Simulation summary

PET-MAD-S 1.6+D3(BJ) (machine-learned potential) run on PF5 [P63/mmc] finished: average volume per atom = 12.6 Å^3/atom
DFT-r2SCAN run on PtAsCu6 [#225] finished: average volume per atom = 12.7 Å^3/atom